We ran DFT (r2SCAN) on manganese carbodiimide (space group P6_3/mmc) (remark: not the ground state) and found that its bulk modulus is 106 GPa.
When C10H16N4O4 (space group P21/c) (at 1 GPa) is calculated with r2SCAN+D3(BJ), the lattice constant a is 4.875 Å, the lattice constant b is 22.48 Å, the lattice constant c is 6.902 Å, the density is 1.440 g/cm³, the mean distance to the nearest neighbour is 1.115 Å and the shortest distance from N to its first shell of neighbours is 1.031 Å.
When Sr2ZnWO6 (space group I4/m) is calculated with HSE06+BSE, the binding energy of the lowest direct exciton is 1.254 eV, the energy of the lowest bright exciton is 3.820 eV, the onset of strong absorption (10 per μm) is 3.708 eV, the reflectance at 589 nm is 13.46 % and the refractive index at 589 nm is 2.159.
We ran DFT-PBEsol on CaGaSn (space group P6_3/mmc) and found that its lattice constant a is 4.463 Å, its lattice constant c is 17.27 Å, its density is 5.092 g/cm³ and its mean distance to the nearest neighbour is 2.853 Å.
We ran PET-OMat-S (machine-learned potential) on Na2CuBi3ZrS8 (space group C2/m) and found that its lowest optical phonon at the zone centre (negative if imaginary) is -77.28 cm⁻¹.
We ran DFT (r2SCAN) on PdGe3 (space group Pmmn) and found that its density is 7.691 g/cm³, its mean distance to the nearest neighbour is 2.580 Å, its lattice constant a is 3.220 Å, its lattice constant b is 5.383 Å, its lattice constant c is 8.081 Å and its mean distance from the Ge site to its first shell of neighbours is 2.849 Å.
We ran MACE-MPA-0 (machine-learned potential) on MgIn2 (space group I4/mmm) (under uniaxial strain of +3% in the [110] direction) (remark: without LO-TO splitting) and found that its highest zone-center phonon is 170 cm-1.
When Sc2FeVO6 (space group R3) (-0.8% isotropic strain within the (0001) plane) is calculated with hybrid DFT (HSE06), the largest spin moment on one atom is 4.132 μB, the energy relative to the unstrained cell is 1.712 meV/atom and the mean in-plane stress, positive in tension is -3.190 GPa.